DFT-r2SCAN run on BaNiAl intermetallic (P213, No. 198) finished: wavelength of the reflectance dip = 420 nm, reflectance at the local minimum of the reflection spectrum = 43 %
DFT-r2SCAN run on V5Mo2Al intermetallic (I4/mmm, No. 139) finished: wavelength of the reflectance dip = 480 nm, reflectance at the local minimum of the reflection spectrum = 54 %
r2SCAN+rVV10 run on La2MgRu (Cmcm) finished: wavelength of the reflectance dip = 390 nm, reflectance at the local minimum of the reflection spectrum = 47 %
DFT-r2SCAN run on La2BC2 (I4/mmm, No. 139) finished: wavelength of the reflectance dip = 560 nm, reflectance at the local minimum of the reflection spectrum = 18 %
r2SCAN+rVV10 run on BaAg2GeTe4 (I222, No. 23) finished: wavelength of the reflectance dip = 430 nm, reflectance at the local minimum of the reflection spectrum = 31 %
r2SCAN+rVV10 run on Y4SiTe3 (Cmmm, No. 65) finished: wavelength of the reflectance dip = 440 nm, reflectance at the local minimum of the reflection spectrum = 26 %
DFT-r2SCAN run on ScPt3Ga2 (P63/mmc) finished: wavelength of the reflectance dip = 520 nm, reflectance at the local minimum of the reflection spectrum = 36 %
DFT-r2SCAN run on CaPtGaSn (Cmc21) finished: wavelength of the reflectance dip = 490 nm, reflectance at the local minimum of the reflection spectrum = 45 %